{"compound": "Y4Ir7Ge6", "space_group": "Im-3m", "system": "neutral Ir interstitial, 34-atom cell", "method": "DFT (PBEsol)", "D(E) averaged from about 0.4 eV below to about 0.4 eV above EF [states/eV per atom]": 0.380}
{"compound": "Ge3Se4TeY8", "space_group": "No. 166", "system": "iodine on the selenium site (site 1 of 2), on 1 of 8 sublattice sites", "method": "PET-MAD-S 1.6 (machine-learned potential)", "substitution energy E_sub [eV]": 2.68}
{"compound": "BCo2LaP", "space_group": "No. 107", "system": "yttrium on the lanthanum site, on 1 of 5 sublattice sites", "method": "r²SCAN+SOC", "D(E) averaged from about 0.4 eV below to about 0.4 eV above EF [states/eV per atom]": 0.549}
{"compound": "AlClH4Na2O4", "space_group": "No. 129", "system": "neutral vacancy on the aluminum sublattice, supercell size: 48 atoms, reference: pure elements", "method": "DFT (PBEsol)", "E_form [eV]": 8.52}
{"compound": "AlCaGa2 (001) surface", "space_group": "No. 62", "system": "t_film = 16.7 Å", "method": "HSE06 hybrid DFT", "remark": "doubtful: it includes the strain energy of another functional's geometry", "E_surf [J/m2]": 0.92}
{"compound": "BeGaAlTe4", "space_group": "I-4", "system": "neutral Ga-on-Al antisite, 35-atom cell, from the pure elements", "method": "DFT-LDA", "remark": "doubtful: it includes the strain energy of another functional's geometry", "E_form [eV]": 0.31}
{"compound": "cubic Rb3Bi", "space_group": "Fm-3m", "system": "(110) surface, 6.3 Å film", "method": "AM05", "calculated direct gap Eg,dir [eV]": 0.364}
{"compound": "CuLa3O6", "system": "(110) film, ~10 Å thick, indexed on the ordered crystal's axes", "method": "WC", "ionisation energy [eV]": 5.18}